crystal	space group	case	theory	remark	result	experiment
Ag3Rh	#194	-	AM05	doubtful: it includes the strain energy of another functional's geometry	E_f 0.25 eV per atom	-
NiPtGe	#216	-	PET-OMat-S (machine-learned potential)	-	Hill shear modulus 12.54 GPa; E_Hill 36.65 GPa; c11 156.9 GPa; c12 155.7 GPa; c44 39.04 GPa; Poisson's ratio (Hill) 0.461	-
La2Ga2TeSe3	#6	-	DFT-HSE06	-	mean nearest-neighbour (NN) separation for selenium 2.573 Å; mean nearest-neighbour (NN) separation for tellurium 2.849 Å	-
InB2P2Sb	#156	-	BEEF-vdW	-	electronic DOS in a window of about ±0.2 eV centered on the Fermi energy 0.118 states/eV per atom; Hill shear modulus 51.40 GPa; E_Hill 127.8 GPa; c11 136.8 GPa; c12 49.68 GPa; c13 41.55 GPa	-
CrGaV2O8	#12	-	DFT-r2SCAN	-	mean bond length between the Cr site and its 6 nearest neighbours 1.981 Å	-
Sr4CdHgAs4	#8	biaxially strained by +1% in the (001) plane, cell otherwise fixed	DFT-HSE06	-	theoretical E_gap 0.82 eV	-
infinite-layer CaCuO2	-	under biaxial strain of +3% in the (100) plane	PET-OMAD-S (machine-learned potential)	-	mean atomic volume 12.0 Å³ per atom	-
Li3Ga	Fm-3m	at 3 GPa	BEEF-vdW	-	electronic DOS in a window of about ±0.2 eV centered on the Fermi energy 0.375 states/eV per atom; avg. Fermi velocity vF 8.383 10⁵ m/s	-
WSSe	R3m	+1.5% biaxial strain in the (0001) plane	PBEsol on HSE06 bands with spin–orbit coupling	-	out-of-plane electron mobility at 300 K under in-plane strain 0.782 cm2/V·s; isotropically averaged hole mobility (T = 300 K) 482.7 cm2/V·s; μp (∥ strained plane, avg., 300 K) 604.0 cm2/V·s; hole mobility perpendicular to the strained plane at 300 K 240.1 cm2/V·s	-
MgCd3Se4	#25	-	DFT-PBEsol	-	mean atomic volume 27.6 Å³ per atom	-
CaScGa	#194	-	PET-OMat-S (machine-learned potential)	-	E_f -0.34 eV per atom	-
Ga4PAs2Sb	#82	uniaxial strain ε = -2% along [110]	LC-ωPBE	-	theoretical E_gap 5.53 eV	-
CuHg2AlTe4	I-42m	-	MACE-MPA-0 (machine-learned potential)	-	softest optical mode frequency at q = 0 (negative if unstable) 32.88 cm-1	-
Ti3NbSi2	#65	-	DFT (LDA)	-	electronic DOS in a window of about ±0.2 eV centered on the Fermi energy 0.806 states/eV per atom	-
ZnGa2SnN4	#121	-	PET-OMat-S (machine-learned potential)	-	Hill shear modulus 84.06 GPa; E_Hill 211.5 GPa; c11 209.9 GPa; c12 110.6 GPa; c13 112.7 GPa; c33 221.7 GPa	-
GeSb2Se2Te2	#166	biaxially strained by +2% in the (10-10) plane, cell otherwise fixed	DFT-PBEsol	-	electronic DOS in a window of about ±0.2 eV centered on the Fermi energy 0.112 states/eV per atom; E_strain 8.482 meV atom⁻¹; mean in-plane stress σ∥ (positive = tensile) 2.429 GPa	-
Rb4CsH5	R-3m	-	TM	-	mean atomic volume 26.9 Å³ per atom	-
MoPt2-type VPt2	-	under biaxial strain of -0.75% in the (010) plane	HSEsol	-	softest optical mode frequency at q = 0 (negative if unstable) 114.7 cm-1	-
Mn2CoSn	F-43m	+2% biaxial strain in the (111) plane	AM05	doubtful: the run may have ended in a false, metastable or unconverged electronic or spin state	DOS spin polarization near EF -58.39 %; max. atomic spin moment ms 3.348 μ_B	-
berndtite (SnS2)	#164	under biaxial strain of -3% in the (0001) plane	HSE06+D3(BJ)	-	theoretical E_gap 2.27 eV	unstrained SnS2 (P-3m1): band gap = 2.28 eV (single crystal, 300 K, indirect, XPS and IPES)
MgZnPbSnS4	#10	-	DFT-r2SCAN	-	softest optical mode frequency at q = 0 (negative if unstable) -43.52 cm-1	-
Rb2FCl	#166	-	DFT-HSE06	-	mean atomic volume 29.3 Å³ per atom	-
Zr2WIn	#123	-	DFT-HSE06	-	E_f -0.18 eV per atom	-
HfV2InC	P4/mmm	-	vdW-DF2	-	electronic DOS in a window of about ±0.4 eV centered on the Fermi energy 0.987 states/eV per atom	-
Ni2CuIn	P4/mmm	-	DFT-PBEsol	without LO-TO splitting	highest phonon wavenumber at q = 0 (without LO–TO splitting) 250 cm-1	-
BaSrPdGa	#160	at 2 GPa	vdW-DF	-	mean atomic volume 34.0 Å³ per atom	-
PtI2Br2	#10	-	optB88-vdW	-	electronic DOS in a window of about ±0.2 eV centered on the Fermi energy 0.753 states/eV per atom	-
MgYPt2	#123	-	DFT-r2SCAN	-	E_f -1.07 eV per atom	-
BeCuAgSiS4	I-4	-	DFT-PBEsol	-	total (electronic + ionic) dielectric constant 9.3	-
Nb8AsP7	#35	at 12 GPa	DFT-HSE06	doubtful	theoretical minimum direct band gap 0.254 eV	-
K4ZnSb2	#166	under biaxial strain of +2% in the (10-10) plane	rev-vdW-DF2+U	-	E_strain 3.094 meV atom⁻¹; mean in-plane stress σ∥ (positive = tensile) 0.578 GPa	-
KNaAg2C4N4	#10	at 6 GPa	DFT-HSE06	-	theoretical minimum direct band gap 3.847 eV	-